First-principles data

HISS gives a tetragonal Fe$_{5}$ScTa$_{4}$(110) slab (space group P4/mmm) (film 8.6 angstroms in thickness) a magnetization M of 0.60 μB/atom. HSE predicts that a trigonal O$_{6}$TaTi$_{2}$(11$\bar{2}$0) slab (space group P$\bar{3}$1m) (film 9.9 angstroms in thickness) has a magnetization M of 0.11 μB/atom. r2SCAN-L gives orthorhombic O$_{8}$Pb$_{3}$SrTiV (space group Amm2) a magnetization M of 0.07 μB/atom. GGA-PBEsol gives a cubic Cl$_{6}$Rb$_{2}$Re(111) slab (space group Fm$\bar{3}$m) (film 23.0 angstroms in thickness) (remark: not the ground state) a magnetization M of 0.33 μB/atom. DFT-LDA gives a tetragonal Al$_{3}$Fe$_{2}$Pt(101) slab (space group P4/mmm) (film 11.0 angstroms in thickness) a magnetization M of 0.25 μB/atom. MVS predicts that the (110) surface of MgFeIr2 (space group Fm-3m) (8.5 Å film) has a magnetization M of 1.05 μB/atom. HSE predicts that Co3Ni5 (space group Cmmm) has a magnetization M of 1.20 μB/atom. r2SCAN+rVV10 predicts that tetragonal Ge$_{6}$MnNi$_{4}$ (space group I$\bar{4}$2m) has a magnetization M of 0.40 μB/atom. r²SCAN predicts that a (001) film of PtNi2 (about 11 Å thick, with Fe for the outermost Ni) (remark: doubtful) has a magnetization M of 1.06 μB/atom. DFT-LDA predicts that a (0001)-cut slab of Co$_{3}$Fe$_{2}$ (parent-cubic {111} orientation, thickness of about 10 Å, with replacement of the outermost iron by manganese) has a magnetization M of 0.31 μB/atom. GGA-PBEsol gives the (010) surface of CoIn2 (space group Fddd) (4.7 Å film) a magnetization M of 0.27 μB/atom. r²SCAN gives a hexagonal FeGe$_{2}$In$_{3}$Sc$_{3}$(10$\bar{1}$0) slab (space group P$\bar{6}$2m) (film 6.1 angstroms in thickness) a magnetization M of 0.24 μB/atom. PBEsol+SOC gives a hexagonal CuGaU(10$\bar{1}$0) slab (space group P6$_{3}$/mmc) (film 11.9 angstroms in thickness) a magnetization M of 0.74 μB/atom. GGA-PBEsol predicts that trigonal Br$_{6}$MnRbV (space group P312) has a magnetization M of 0.78 μB/atom. HSE gives a cubic AlCuMnPt(110) slab (space group F$\bar{4}$3m) (film 4.2 angstroms in thickness) a magnetization M of 1.14 μB/atom. r²SCAN predicts that a rhombohedral CCrNNb(11$\bar{2}$0) slab (space group R3m) (film 6.1 angstroms in thickness) has a magnetization M of 0.76 μB/atom. GGA-PBEsol predicts that a trigonal F$_{6}$Mn$_{2}$Sr(10$\bar{1}$1) slab (space group P$\bar{3}$1m) (film 7.0 angstroms in thickness) has a magnetization M of 1.11 μB/atom. GGA-PBEsol predicts that a tetragonal AlCoNiRu(100) slab (space group I$\bar{4}$m2) (film 3.6 angstroms in thickness) has a magnetization M of 0.56 μB/atom. optPBE-vdW predicts that a tetragonal In$_{2}$LaNi$_{9}$(100) slab (space group P4/mbm) (film 4.1 angstroms in thickness) has a magnetization M of 0.25 μB/atom. r2SCAN+SOC predicts that a tetragonal FeIr$_{2}$Ti$_{3}$(110) slab (space group P4/mmm) (film 4.1 angstroms in thickness) has a magnetization M of 0.30 μB/atom. r²SCAN predicts that a triclinic CsSSe$_{2}$V(100) slab (space group P$\bar{1}$) (film 10.9 angstroms in thickness) has a magnetization M of 0.20 μB/atom. GGA-PBEsol gives a tetragonal AmClO(101) slab (space group P4/nmm) (film 10.2 angstroms in thickness) a magnetization M of 2.00 μB/atom. r²SCAN predicts that a hexagonal AsFe$_{3}$(0001) slab (space group P6$_{3}$/mmc) (film 6.3 angstroms in thickness) has a magnetization M of 2.20 μB/atom. BEEF-vdW gives monoclinic Co$_{4}$FeNi$_{8}$ (space group C2/m) a magnetization M of 1.09 μB/atom.